Simulation summary

| formula | symmetry | system | method | remark | result |
|---|---|---|---|---|---|
| Nb2Fe intermetallic | P-3m1 | under an applied pressure of 2.5 GPa | hybrid DFT (HSE06) | without LO-TO splitting | top zone-centre optical mode 265 1/cm |
| SnSiGe2 | R3m | +1.5% biaxial strain in the (0001) plane | DFT-PBEsol | - | lattice constant a 4.176 angstrom; lattice constant c 20.11 angstrom; density 4.789 g/cm^3; mean nearest-neighbor separation 2.472 angstrom; shortest center-to-vertex distance in the Sn coordination polyhedron 2.595 angstrom; d_max from Sn to its first coordination shell 2.649 angstrom |